{"formula": "gaseous TeH(iPr)", "case": "name: hydrido(isopropyl)tellurium", "xc": "ωB97X-D3(BJ)", "Te partial atomic charge (Hirshfeld) [e]": 0.03, "Hirshfeld charge on the terminal H atom bonded to the central Te [e]": 0.00, "sum of Hirshfeld atomic charges over the isopropyl group [e]": -0.03}
{"formula": "clean TiN(100) versus amorphous SiO₂ with a surface OH density of 4.1 per nm²", "case": "initial uptake of RuO4 after the inhibitor ethanethiol (100 Pa; a full layer wherever it stays), precursor partial pressure 10 Pa", "xc": "transition-state theory on optB88-vdW//r2SCAN+rVV10 (no better than guessing on published processes)", "remark": "r2SCAN+rVV10 missed its lab check on sticking probabilities; first steps on ideal surfaces, not a film's selectivity; one patch of a glass that a learned potential made; the limits are for a further step that takes 1 s or no time; the slab has a lower form; this approach missed its lab check on selectivity; uptake on TiN(100) is rough", "lower limit of the base-10 logarithm of the rate of uptake on TiN(100) relative to that on SiO₂ at 150 °C": 10.1, "lower limit of the base-10 logarithm of the rate of uptake on TiN(100) relative to that on SiO₂ at 250 °C": 9.0, "lower limit of the base-10 logarithm of the rate of uptake on TiN(100) relative to that on SiO₂ at 350 °C": 8.2, "log10 of the TiN(100)/SiO₂ uptake rate ratio, upper limit, at 150 °C": 22.2, "log10 of the TiN(100)/SiO₂ uptake rate ratio, upper limit, at 250 °C": 21.1, "log10 of the TiN(100)/SiO₂ uptake rate ratio, upper limit, at 350 °C": 20.3}
{"formula": "Se on S's site in free-standing monolayer 1T-ZrS2", "xc": "HSE", "remark": "the defect holds the carrier little better than the perfect sheet does; no stable state was found at the charge between them; a charge is only barely stable; such values missed their lab check", "transition level ε(+2/0) measured from the VBM [eV]": 0.09, "transition level ε(+2/0) measured down from the CBM [eV]": 1.97, "position of the +2/0 defect transition level relative to E_vac [eV]": -7.02}
{"formula": "TaAs (tantalum arsenide)", "sg": "I4₁md, tetragonal", "case": "isolated 0.59 nm thick (001) slab, 4-atomic-layer slab, asymmetrically terminated, topmost layer Ta", "xc": "r²SCAN", "remark": "this method missed its lab check on elements' work functions; magnetic here, unlike the bulk, perhaps spuriously", "(Φ_top + Φ_bottom)/2 [eV]": 4.40}
{"formula": "cubic Y2O3", "sg": "Ia-3", "case": "F on O's site, charge +1", "xc": "r²SCAN", "remark": "such values missed their lab check, which had only other elements", "Y 3d binding energy shift relative to defect-free bulk in the initial-state approximation (single atom 2.3 Å from the defect centre) [eV]": 0.48, "initial-state Y 3d BE shift vs. the perfect crystal (avg. of 2 atoms, 2.4 Å from defect center) [eV]": 0.52, "Y 3d binding energy shift relative to defect-free bulk in the initial-state approximation (single atom 2.5 Å from the defect centre) [eV]": 0.47}
{"formula": "amorphous Si₃N₄ with surface densities of 4.3 NH₂ and 4.3 NH per nm²", "case": "H2 adsorbed on a full inhibitor layer of HCOOH (bound by HCOOH + NH2* → CHO2* + NH3; 4.3 per nm²), 1.16 nm² supercell", "xc": "transition-state theory on HSE06-D3(BJ)//r2SCAN+rVV10", "remark": "r2SCAN+rVV10 missed its lab check on layers' densities and losses; one patch of a glass that a learned potential made; the slab has a lower form", "Arrhenius activation energy of molecular desorption at 250 °C [eV]": 0.03, "log10(k_des/s⁻¹) for molecular desorption at 150 °C": 12.7, "log10(k_des/s⁻¹) for molecular desorption at 250 °C": 12.8, "log10(k_des/s⁻¹) for molecular desorption at 350 °C": 12.8, "log10(k_des/s⁻¹) for molecular desorption at 450 °C": 12.8}
{"formula": "amorphous InGaZnO_x (In/Ga/Zn molar ratio 2/1/1)", "case": "In atom (bonded to 5 O and 1 H; to 5 O without the defect; 1.96 Å from the defect) at an O vacancy holding one H (charge +1; as H on metal; the missing O was bonded to 3 In and 1 Ga; nearest metals In at 2.0 Å, Ga at 2.0 Å, In at 2.7 Å, In at 3.3 Å and Ga at 3.6 Å)", "xc": "r²SCAN", "remark": "such values missed their lab check, which had only other elements; a learned potential made the glass", "¹¹⁵In NMR quadrupolar coupling parameter C_Q [MHz]": -215, "EFG asymmetry parameter η": 0.89}
{"formula": "Ru substituting for Al at the Σ3 (112)[11̄0] symmetric tilt grain boundary in RuAl with the CsCl structure", "case": "most stable site, 1 antisite per 0.87 nm²", "xc": "r²SCAN", "remark": "the host has moments that may be an artifact", "d_min(Ru-Ru) from the antisite atom [Å]": 2.48, "smallest Ru-Al interatomic spacing involving the antisite atom [Å]": 2.99, "Bader charge on the Ru antisite atom [e]": -0.05, "μ_Hirshfeld of the Ru antisite [Bohr magnetons]": 0.00, "Voronoi polyhedron volume, Ru antisite [Å3]": 13.5}
{"formula": "HBr/Al₃Sc(111) with mixed Al/Sc termination", "xc": "rev-vdW-DF2", "remark": "some starts fell apart, so it may be short-lived", "shortest interfacial Br–Sc bond, adsorbate Br to surface Sc [Å]": 2.93, "d_Br–H of the adsorbed species [Å]": 1.45}
{"formula": "diamond cubic Si", "sg": "Fd-3m", "case": "interstitial Tc, charge 0, spin 1/2, about D2d symmetry, nucleus: Si with 4 Si at 2.35 to 2.36 Å, 8.17 Å from the atom with the most spin, mean of 8 alike", "xc": "PBEsol on HSE06 geometries", "remark": "not a gapped ground state in this method; sensitive to the k-mesh", "local spin population from Voronoi analysis [electrons]": 0.004}
{"formula": "extra Mg atom in organosilicate glass (SiCOH) with CH₂ as a quarter of its bridges", "case": "in the 0 charge state, mean over the most stable site of each cell", "xc": "DD-PBE0 on r2SCAN geometries", "remark": "not checked against measurements; the glass is a bond-switching model", "dissolution energy with respect to a free Mg atom [eV]": -0.67}
{"formula": "gas-phase reaction Ga(nacnac) → Ga + nacnac", "case": "nacnac: N,N'-dimethyl-2,4-pentanediiminato", "xc": "a collision-limit estimate on CCSD(T)//PBE0-D3(BJ)", "remark": "not checked against measurements", "log10 of an upper bound on the high-pressure rate constant in s⁻¹ at 200 °C": -24.9, "log10 of an upper bound on the high-pressure rate constant in s⁻¹ at 300 °C": -17.4, "log10 of an upper bound on the high-pressure rate constant in s⁻¹ at 400 °C": -12.1}
{"formula": "θ-aluminum oxide", "case": "interstitial Mg atom (Mgᵢ), in the lowest-energy configuration along its migration path", "xc": "HSE", "remark": "a rival form or path lies close; not checked against measurements", "P_min (q = +2, E_F at VBM), lowest principal value of the elastic dipole tensor P_ij (P > 0 for expansion) [eV]": 5.0, "elastic dipole tensor, middle principal component, q = +2, E_F at VBM, positive if the defect expands the lattice [eV]": 15.4, "largest eigenvalue of the defect force-dipole tensor at charge +2, with the Fermi level at the valence band edge (positive when the defect expands the lattice) [eV]": 23.0}
{"formula": "alpha-quartz silicon dioxide", "sg": "P3₂21, trigonal", "case": "P substituting for O (P_O)", "xc": "r2SCAN with HSE06 band edges", "remark": "an unsure finite-size correction; a charge may not be stable; the host's gap may be too narrow; this method missed its lab check", "transition level ε(+2/+1) measured from the VBM [eV]": 1.98, "transition level ε(+2/+1) measured down from the CBM [eV]": 5.82}
{"formula": "Os2Al3", "sg": "I4/mmm", "case": "interstitial Cl", "xc": "LAK + defect scattering theory", "remark": "not checked against measurements", "average residual resistivity per at.% over crystal directions, dilute limit [μΩ cm per at.%]": 73.2}
{"formula": "amorphous In-Ga-Zn oxide (In:Ga:Zn = 5:1:3)", "case": "Ga atom (bonded to 4 O; 3.81 Å from the defect) at an O vacancy (charge +2; the missing O was bonded to 3 In and 1 Zn; nearest metals In at 2.3 Å, In at 2.3 Å, Zn at 2.6 Å, In at 2.6 Å and In at 3.7 Å)", "xc": "HSE06 on r2SCAN geometries", "remark": "such values missed their lab check; a learned potential made the glass", "⁷¹Ga quadrupole coupling constant (C_Q) [MHz]": 13.0}
{"formula": "the gas-phase ion-pair formation e⁻ + SiMe3(vinyl) → SiMe2(vinyl)⁺ + CH3⁻ + e⁻", "xc": "r2SCAN-D4//ωB97X-D3(BJ)", "remark": "not checked against measurements", "thermochemical threshold E_th(0 K) [eV]": 9.90}
{"formula": "baddeleyite-type hafnia", "case": "Hg substituting for Hf (Hg_Hf), net magnetization 1 μB (q = -1), 0 μB (q = -2)", "xc": "DD-r2SCAN", "transition level ε(−1/−2) measured from the VBM [eV]": 1.81, "transition level ε(−1/−2) measured down from the CBM [eV]": 4.77}
{"formula": "the reaction TiCpCl3* + H* → TiCl3* + CpH* on Si-terminated C49-TiSi2(021) (axes a < c < b)", "xc": "harmonic transition-state theory on r2SCAN+rVV10//rev-vdW-DF2", "remark": "the same calculation in rev-vdW-DF2 missed its lab check on barriers; only an estimate, as no saddle converged", "log10 of the forward rate constant in site⁻¹ s⁻¹ at 200 °C and unit coverages": -4.2, "log10 of the forward rate constant in site⁻¹ s⁻¹ at 300 °C and unit coverages": -1.1, "log10 of the forward rate constant in site⁻¹ s⁻¹ at 400 °C and unit coverages": 1.0}
{"formula": "zinc blende SiGe", "case": "native Si interstitial (Siᵢ), an ordered alloy, charge -1, spin 1/2, about C1 symmetry, nucleus: Si with 4 Ge at 2.38 to 2.40 Å, 5.17 Å from the atom with the most spin, the lower in isotropic coupling's size of 2 such", "xc": "PBEsol on HSE06 geometries", "remark": "the state is in doubt; probably depends on the cell's size", "local spin population from Voronoi analysis [electrons]": 0.011}
{"formula": "the aqueous cleavage of the Nb-O bond of NbO(OH)2-ONbO(OH)2 (a cluster model of Nb2O5) by F⁻", "case": "3 further explicit waters, etchant at 1 mol/L, an alternative to the lowest path found, a path on which the metal first binds the new group", "xc": "ωB97M-V/C-PCM//B3LYP-D4", "remark": "this method missed its lab check; the metal has fewer neighbors than in many solids, so may react far more easily than its film; the metal may hold too few waters; ωB97M-V's barriers on metals are below measured ones; forms with a further bridge, which can be much lower, were left out", "free energy of activation ΔG_act (25 °C, max. rise from reactants or any prior minimum) [kJ mol⁻¹]": 81.2}
{"formula": "gas-phase reaction [B(SMe)3]2 → 2 B(SMe)3", "xc": "ωB97M(2)//PBE0-D3(BJ)", "remark": "not checked against measurements; the dimer is a loose pair", "enthalpy change of dissociation at 298 K [kJ mol⁻¹]": 32.9}
{"formula": "substrate-free 1L 2H-WTe₂ with one O adatom", "xc": "rev-vdW-DF2", "charge state with the lowest formation energy at midgap E_F [e]": 0.00}
{"formula": "cyclo[CCCHCHCH] adsorbate on the Ru/Si-terminated (110) facet of RuSi (CsCl type)", "xc": "RPBE//rev-vdW-DF2", "remark": "the same calculation in rev-vdW-DF2 missed its lab check", "reaction energy of formation from gaseous CH₄ and gaseous H₂ [eV]": 7.97}
{"formula": "one adsorbed S atom on the bare (100) surface of TiN", "xc": "r2SCAN+rVV10", "remark": "the program warned about an electronic state", "nearest Ti neighbor distance in the transition-state geometry of the most favorable hop [Å]": 2.34, "saddle-point height over the outermost atom of the clean surface, lowest-energy hopping path [Å]": 2.10, "Bader charge at the saddle point of the lowest-barrier hop [e]": -0.98, "Hirshfeld spin moment (absolute value) of the diffusing adatom at the top of the lowest hopping barrier [Bohr magnetons]": 0.00}
{"formula": "a free-standing (100) film of 6 cation layers cut from β (C2/m) Ga2O3", "case": "indexed on a 12.2 × 3.0 × 5.8 Å cell, 2×1 cell, with 4 H2O taken up on each face per 35 Å² cell", "xc": "r2SCAN+rVV10", "remark": "not checked against measurements", "⟨d_M–O⟩ for surface μ_3-O [Å]": 1.92, "average q_Bader of surface O bound to 3 cations [e]": -1.30, "avg. M–OH bond length (surface OH, bound to 1 cation) [Å]": 1.94, "avg. OH Bader charge (at the surface, bound to 1 cation) [e]": -0.68, "mean cation–OH bond distance for 3-fold coordinated OH at the surface [Å]": 2.14, "mean net Bader charge of OH bridging 3 cations at the surface [e]": -0.66}
{"formula": "Al(C2H5)3 adsorbed on Al/Ni-terminated NiAl(110) precovered with 3.2 C2H5 per nm²", "case": "0.94 nm² cell", "xc": "rev-vdW-DF2", "total net Bader charge summed over the adsorbate atoms [e]": -0.18, "work function change upon adsorption, ΔΦ [eV]": -0.27, "highest harmonic vibrational frequency of the adsorbate [cm-1]": 3019}
{"formula": "amorphous InGaZnO_x (In/Ga/Zn molar ratio 1/1/4)", "case": "O atom (bonded to 3 Zn at 1.87 to 1.94 Å), undefected host, quenched structure no. 2", "xc": "HSE06 on r2SCAN geometries", "remark": "such values missed their lab check; a learned potential made the glass", "oxygen-17 quadrupolar coupling C_Q [MHz]": 4.42}
{"formula": "the reaction Ru(PhEt)(chd)* → Ru(cyclo[CH2CHCHCHCHCH])(PhEt)* + H* on Ru(0001) precovered with 5.0 O per nm²", "case": "1.59 nm² cell, PhEt: ethylbenzene, chd: 1,3-cyclohexadiene", "xc": "harmonic transition-state theory on RPBE//rev-vdW-DF2", "remark": "any barrier to entering the layer is left out; may be too fast, as any rise to the separated fragments isn't counted", "log₁₀ of the reaction probability per gas-surface collision at 300 °C, without blocking by the layer": -18.6}
{"formula": "the gas-phase ion-pair formation e⁻ + TaCl(NMe2) → TaCl⁺ + NMe2⁻ + e⁻", "xc": "PBE0-D3(BJ)//ωB97X-D3(BJ)", "remark": "not checked against measurements; a ground state's spin is unsure", "thermochemical threshold E_th(0 K) [eV]": 11.17}
{"formula": "gaseous SbH2Cl⁻", "case": "doublet, anion of: chlorodihydridoantimony", "xc": "ωB97X-D3(BJ)", "ZPE [eV]": 0.344}
{"formula": "amorphous phase of InGaZnO₄ (3 K/ps quench)", "case": "Zn atom (neighbours O at 1.93, 1.95 and 2.03 Å; H at 1.65 Å; nearest metal Zn at 2.54 Å; 1.65 Å from the defect) at an O vacancy holding two H (charge 0; as two H on metals; the missing O was bonded to 1 In, 1 Ga and 1 Zn; nearest metals Zn at 2.1 Å, In at 2.1 Å, Zn at 2.7 Å, Ga at 3.0 Å and Ga at 3.1 Å)", "xc": "r²SCAN", "remark": "such values missed their lab check; a learned potential made the glass", "zinc-67 quadrupolar coupling C_Q [MHz]": -14.0, "EFG asymmetry parameter η": 0.68}